DFT results

According to rev-vdW-DF2//r2SCAN+rVV10, the reaction Mo(C6H6)2 → Mo(C6H6)* + C6H6* at a full inhibitor layer of butanethiol (bound by BuSH → C4H9S* + ½ H2; 6.1 per nm²) on clean tungsten (110) surface (1.48 nm² of surface per supercell) (remark: not checked against measurements; from a constrained structure, not a true saddle; the inhibitors move aside, over an unknown barrier) has an activation barrier from the adsorbed state of 9.07 eV. According to transition-state theory on r2SCAN+rVV10, HfCl4 adsorbed on a full inhibitor layer of butanethiol (bound by BuSH + OH* → C4H9S* + H2O; 3.8 per nm²), less one molecule per cell, on HfO2(-111) (monoclinic, hydroxylated, terminal OH 2.3/nm², bridging OH 2.3/nm²) (1.31 nm² supercell, gas pressure 10 Pa) (remark: not checked against measurements; with estimated vibrations) has a log10 of the equilibrium site occupancy (fraction of sites) by the intact molecule at 250 °C, neglecting reactions of 0.0. According to r2SCAN+rVV10, HfCl4 adsorbed on a full inhibitor layer of imidazole (bound by imidazole → C3H3N2* + ½ H2; 4.4 per nm²) on clean ruthenium (0001) surface (1.57 nm² of surface per supercell) (remark: not checked against measurements) has a ΔE_ads for the molecularly adsorbed state (negative = stable) of -1.62 eV. According to ωB97M-V//r2SCAN+rVV10, bis(cyclopentadienyl)ruthenium adsorbed on β-Si3N4(0001) with 6.0 Si-H and 6.0 NH per nm² (1.50 nm² cell) (remark: not checked against measurements) has a ΔE_ads for the molecularly adsorbed state (negative = stable) of -0.75 eV. According to transition-state theory on rev-vdW-DF2//r2SCAN+rVV10, the reaction MoO2Cl2 → MoO2Cl* + Cl* at a full inhibitor layer of aniline (bound by aniline → C6H6N* + ½ H2; 3.7 per nm²) on clean copper (110) surface (1.08 nm² supercell, gas pressure 10 Pa) (remark: not checked against measurements; an inhibitor lifts off the surface, over an unknown barrier; from a constrained structure, not a true saddle; includes a rearrangement of the surface; the inhibitors move aside, over an unknown barrier; the top may be a constrained point on the way into the layer; with estimated vibrations) has a log10 k_fwd (k_fwd in s⁻¹, adsorbed reactant) at 400 °C of 0.1. According to transition-state theory on HSE06-D3(BJ)//r2SCAN+rVV10, the reaction O-[C3H9Si]* + Mn(iPr-amd)2 → O-Mn(iPr-amd)* + [C3H9Si]iPr-amd (Mn(iPr-amd)2 = bis(N,N'-diisopropylacetamidinato)manganese) at a full inhibitor layer of (dimethylamino)trimethylsilane (bound by SiMe3(NMe2) + H* → SiC3H9* + C2H7N; 2.8 per nm²), less one molecule per cell, on amorphous SiO2 with 4.1×10¹⁴ OH/cm² (1.45 nm² supercell, gas pressure 10 Pa) (remark: not checked against measurements; a higher saddle may lie on the way; an unconfirmed saddle; crowded by its periodic images; one patch of a glass that a learned potential made; the slab has a lower form; with estimated vibrations) has a log10 k_fwd (k_fwd in s⁻¹, adsorbed reactant) at 250 °C of -20.1. At the RPBE//r2SCAN+rVV10 level, the reaction LaCp3 → C15H14La* + H* (by C-H scission, with the H going to the surface's N; LaCp3 = tris(cyclopentadienyl)lanthanum) on pristine (100) surface of TiN (1.16 nm² of surface per supercell) (remark: not checked against measurements) shows an adsorbed-product state energy with respect to the isolated reactants of 1.81 eV. According to transition-state theory on rev-vdW-DF2//r2SCAN+rVV10, bis(cyclopentadienyl)cobalt adsorbed on a full inhibitor layer of butanethiol (bound by BuSH → C4H9S* + ½ H2; 6.1 per nm²) on clean cobalt (0001) surface (1.47 nm² supercell, gas pressure 10 Pa) (remark: not checked against measurements; its electronic state is in doubt; with estimated vibrations) has a log10 of the equilibrium site occupancy (fraction of sites) by the intact molecule at 250 °C, neglecting reactions of -10.4.